formula  system  method  remark  base-10 logarithm of the Arrhenius A factor for reaction from the adsorbed precursor state in s⁻¹ at 250 °C  log10(k/s⁻¹) from the adsorbed state at 250 °C
TiN(111) surface with a full O monolayer at bulk-continuation N sites, one in three O present as O-H  reaction O-[C5H13O2Si]* + Hf(NMe2)4 → O-Hf(NMe2)3* + [C5H13O2Si]NMe2 (Hf(NMe2)4 = tetrakis(dimethylamido)hafnium) at a full inhibitor layer of trimethoxy(propyl)silane (bound by Si(nPr)(OMe)3 + H* → SiC5H13O2* + CH4O; 1.8 per nm²), 1.62 nm² slab cell, gas phase at 10 Pa  transition-state theory on r²SCAN+rVV10  not checked against measurements; from a constrained structure, not a true saddle; other bonds change too; with estimated vibrations  9.9  -34.1
amorphous Si3N4 with 4.3 NH2 and 4.3 NH per nm²  reaction Ru(tmm)(CO)3 → Ru(tmm)(CO)2* + CO (Ru(tmm)(CO)3 = tricarbonyl(trimethylenemethane)ruthenium) at a full inhibitor layer of acetylacetone (enol) (bound by Hacac + NH2* → C5H7O2* + NH3; 3.4 per nm²), 1.16 nm² cell, gas at 10 Pa  transition-state theory on r²SCAN+rVV10  not checked against measurements; from a constrained structure, not a true saddle; its edge-sharing tetrahedra may be unusually reactive; one patch of a glass that a learned potential made; the slab has a lower form; with estimated vibrations  13.5  -47.0